First-principles data

filled skutterudite PrOs₄P₁₂ was studied in r²SCAN, where its B0 equals 187 GPa. tetragonal TaV₂W₃ in P4/mmm was studied in r²SCAN, where its B0 equals 256 GPa. Within r²SCAN, trigonal Mg₃Au in P-3c1 is found to have a B0 of 64 GPa. Ni2SiP in Pbca was studied in r²SCAN, where its B0 equals 174 GPa. Within r²SCAN, orthorhombic Zr₃PtC in Cmcm is found to have a B0 of 164 GPa. orthorhombic Ba₂NiRhBi₄ in Amm2 was studied in r2SCAN+rVV10, where its B0 equals 57 GPa. Sc3IrZn8 in R3m was studied in r²SCAN, where its B0 equals 106 GPa. monoclinic ScW₄O₁₂ in C2/m was studied in r2SCAN+U, where its B0 equals 156 GPa. tetragonal CaLa₄Ag₅ in P4/mmm was studied in r²SCAN, where its B0 equals 50 GPa. Within r²SCAN, Ho2Ni12P7 in P-6 is found to have a B0 of 188 GPa. half-Heusler TiPdSn was studied in r²SCAN, where its B0 equals 132 GPa. orthorhombic LaIr₂Ga₅ in Immm was studied in r²SCAN, where its B0 equals 99 GPa. triclinic (C₆H₆O₂)(C₁₀H₂N₄) in P-1 was studied in r2SCAN+rVV10, where its B0 equals 14 GPa. Within r²SCAN, Y3MgAu2 in P4/mmm is found to have a B0 of 64 GPa. Ta4MoMn in P4/mmm was studied in r²SCAN, where its B0 equals 229 GPa. trigonal CuPd₂Te₆ in P-31m was studied in r2SCAN+rVV10, where its B0 equals 67 GPa.